Calculated properties

compound	symmetry	case	experimental value	functional	remark	E_form [eV atom⁻¹]
Ti3MoN2	Imm2	-	-	LDA	doubtful: it includes the strain energy of another functional's geometry	-1.39
ordered Rb0.5K0.5Sr3	P-6m2	-	-	r2SCAN	-	0.12
ordered Zn0.75Cd0.25Te0.25Se0.5S0.25	Cm	-	-	rSCAN	doubtful: it includes the strain energy of another functional's geometry	-0.74
titanium nitride	-	-	formation enthalpy = -336 kJ/mol (NaCl type, 298 K)	LDA	doubtful: it includes the strain energy of another functional's geometry	-2.19
wurtzite indium phosphide	P6_3mc	-	InP (F-43m): formation enthalpy = -88.7 kJ/mol (298 K)	PBE+rVV10L	doubtful: it includes the strain energy of another functional's geometry	-0.19
MgCdZn4O6	Cm	-	-	LDA	doubtful: it includes the strain energy of another functional's geometry	-1.81
BaGa4Sn	P3m1	-	-	r2SCAN	-	-0.27
Pd3Ru2PtSi3	Amm2	-	-	vdW-DF-C09	doubtful: it includes the strain energy of another functional's geometry	-0.52
ordered ZrAs1.25P0.75	Pm	-	-	PET-OMat-S (machine-learned potential)	-	-0.88
1T-titanium diselenide	-	freestanding sheet, 1L	-	PBE	doubtful: it includes the strain energy of another functional's geometry	-1.12
ScSbSe2Te	R3m	freestanding sheet, 1L	-	PBE	doubtful: it includes the strain energy of another functional's geometry	-0.84
ordered Si1.5Ge1.5N4	Pm	-	-	MACE-MPA-0+D3(BJ) (machine-learned potential)	-	-0.74